Computed values

When a thin film exposing the (001) face of AgIrMoW (about 10 Å thick (on the ordered crystal's own axes), with Ru for the outermost Mo) is calculated with rev-vdW-DF2, the electronic DOS in a window of about ±0.2 eV centered on the Fermi energy is 1.143 states/eV per atom.
When CuMgSb (P6$_{3}$mc) is calculated with r2SCAN+SOC, the electronic DOS in a window of about ±0.2 eV centered on the Fermi energy is 0.082 states/eV per atom.
When the (100) face of PtRhW (Imm2) (6.8 Å film) is calculated with PBEsol, the electronic DOS in a window of about ±0.2 eV centered on the Fermi energy is 1.000 states/eV per atom.
When ordered In$_{0.5}$Ga$_{0.5}$As (R$\bar{3}$m) is calculated with r2SCAN+SOC, the electronic DOS in a window of about ±0.2 eV centered on the Fermi energy is 0.520 states/eV per atom and the Fermi velocity averaged over the Fermi surface is 7.513 10⁵ m/s.
When the (10$\bar{1}$1) face of Bi$_{4}$AuPd$_{2}$ (R$\bar{3}$m) (3.9 Å film) is calculated with HISS, the electronic DOS in a window of about ±0.2 eV centered on the Fermi energy is 0.132 states/eV per atom.
We ran v2-sregTM on the (110) surface of Pd4P (I41/a) (3.6 Å film) and found that its electronic DOS in a window of about ±0.2 eV centered on the Fermi energy is 0.588 states/eV per atom.
When RuTa$_{3}$ (Fm$\bar{3}$m) is calculated with TASK, the electronic DOS in a window of about ±0.2 eV centered on the Fermi energy is 0.564 states/eV per atom and the Fermi velocity averaged over the Fermi surface is 5.474 10⁵ m/s.
When the (0001) surface of Pt3In (P63/mmc) (6.9 Å film) is calculated with WC (remark: doubtful), the electronic DOS in a window of about ±0.2 eV centered on the Fermi energy is 1.145 states/eV per atom.
When the (001) face of Ni$_{4}$NbP$_{2}$ (P4$_{2}$/mnm) (3.5 Å film) is calculated with PBEsol, the electronic DOS in a window of about ±0.2 eV centered on the Fermi energy is 0.859 states/eV per atom.
We ran r2SCAN on the (110) surface of V8Au (I4/mmm) (18.8 Å film) and found that its electronic DOS in a window of about ±0.2 eV centered on the Fermi energy is 1.150 states/eV per atom.
When the (11$\bar{2}$0) face of AuPt$_{2}$Ru (R$\bar{3}$m) (5.5 Å film) is calculated with SOGGA, the electronic DOS in a window of about ±0.2 eV centered on the Fermi energy is 1.282 states/eV per atom.
When AuF2 (Cmce) is calculated with rVV10, the electronic DOS in a window of about ±0.2 eV centered on the Fermi energy is 0.532 states/eV per atom.
When the (001) surface of Y4RhNi (C2/c) (10.1 Å film) is calculated with r2SCAN+rVV10, the electronic DOS in a window of about ±0.2 eV centered on the Fermi energy is 0.870 states/eV per atom.
We ran vdW-DF3-opt1 on the (11-20) surface of Ti2InN (R3m) (9.1 Å film) and found that its electronic DOS in a window of about ±0.2 eV centered on the Fermi energy is 0.638 states/eV per atom.
When the (110) face of Ni$_{2}$PdPt$_{2}$Fe$_{5}$ (P4/mmm) (3.7 Å film) is calculated with PBEsol, the electronic DOS in a window of about ±0.2 eV centered on the Fermi energy is 1.017 states/eV per atom, the spin polarisation near the Fermi level is -59.77 % and the maximum local spin moment is 3.117 μB.
When the (100) surface of LaCuNiGe2 (P4/nmm) (6.3 Å film) is calculated with vdW-DF2, the electronic DOS in a window of about ±0.2 eV centered on the Fermi energy is 0.826 states/eV per atom.